* Ag$_3$BiBr$_2$Cl$_6$ (space group C2/m): hybrid DFT (HSE06) calculated band gap E$_g$ 0.3 eV
* AgPbUS$_4$ (space group Imma): r²SCAN+rVV10 E_above_hull 60 meV per atom, cohesive energy (E$_{coh}$) 4.46 eV/atom, mass density 6.71 g/cm^3, formation enthalpy with spin-orbit coupling -0.922 eV/atom
* SnMoO4 (space group I41md): DFT (r2SCAN) Fermi-level density of states 0.12 per eV per atom
* Ca$_2$Zn$_2$Ga$_3$ (space group C2/m): DFT (r2SCAN) plasma frequency 4.66 eV, root mean square (RMS) electron velocity on the Fermi surface 6.32 ×10⁵ m/s, ρ$_0$ × λ 15.4 ×10⁻¹⁶ Ω m², minimum plasma energy ħω_p 4.15 eV, maximum Drude plasma frequency 5.13 eV, figure of merit ρλ along the optimal transport axis 12.5 ×10⁻¹⁶ Ω m²